First-principles data

| formula | space group | case | method | remark | shear sound speed (polycrystalline) [km/s] | θ_D^el [K] |
|---|---|---|---|---|---|---|
| Ca1 Pb2 Te3 | C2/m | - | PET-MAD-S 1.6 (machine-learned potential) | - | 1.790 | 182.6 |
| Cl4 Fr1 K2 Rb1 | P2/m | - | GGA-PBEsol | - | 1.616 | 164.4 |
| Fe3 Mn8 Nb1 | P3m1 | - | r2SCAN meta-GGA | doubtful: it relaxed to a cell whose proportions differ from the given one's by over 8% | 3.330 | 453.1 |
| Cs1 F5 Fr1 Mn1 | Pmmm | - | r2SCAN meta-GGA | - | 1.659 | 195.3 |
| CuRhF6 | P-3 | - | SevenNet-l3i5 (machine-learned potential) | - | 2.225 | 313.6 |
| Ag1 Te2 Zn1 | Aem2 | - | PET-OMAD-S (machine-learned potential) | - | 1.120 | 123.4 |
| MnPd2PtNi4 | P4/mmm | - | GGA-PBEsol | - | 2.744 | 394.5 |
| Co2 Mg4 Ni1 Zn1 | R-3m | - | r2SCAN meta-GGA | - | 3.125 | 416.7 |
| Fe3 Rh2 | P4/mmm | - | GGA-PBEsol | - | 3.083 | 440.3 |
| ordered Ge0.5Sn0.25Si0.25O2 | Pmmm | - | GGA-PBEsol | - | 4.630 | 718.0 |
| Co4 Ge3 Ti1 | I4/mmm | - | GGA-PBEsol | - | 1.874 | 277.3 |
| Ga1 Pd2 Sb1 Ti2 | Ama2 | - | PET-OMat-S (machine-learned potential) | - | 2.641 | 330.6 |
| FeAu | P4/mmm | - | HSE06 hybrid DFT | - | 1.195 | 161.3 |
| La2 Sb1 Se1 | Fd-3m | - | SevenNet-0 (machine-learned potential) | - | 1.759 | 185.9 |
| Cr1 Fe5 Si2 | I4/mmm | - | GGA-PBEsol | doubtful | 3.930 | 598.0 |
| Cr3FeCo4 | P2/m | - | MEAM (force field) | - | 2.359 | 353.2 |
| Ni7 Zr1 | P-6m2 | - | r2SCAN meta-GGA | - | 2.549 | 376.6 |
| Co1 Mo1 Ru3 Ti3 | P4mm | - | GGA-PBEsol | - | 3.190 | 443.1 |
| La1 Nb1 O6 Pb2 | C2/m | - | r2SCAN meta-GGA | - | 2.238 | 298.8 |
| La4 Pd3 Rh1 | Cm | Cc site ordering | PET-MAD-S 1.6 (machine-learned potential) | - | 1.300 | 150.4 |
| CrIr2Ni9 | P4/mmm | on the lattice of CrFe2Ni9 | GGA-PBEsol | - | 3.268 | 495.3 |
| Mg3Y2CuAu | P1 | - | SevenNet-l3i5 (machine-learned potential) | - | 1.740 | 203.0 |
| ScLaSe3 | P21/m | - | GGA-PBEsol | - | 2.135 | 239.2 |
| Mg3 S1 Te2 | Imm2 | - | GGA-PBEsol | - | 1.988 | 216.1 |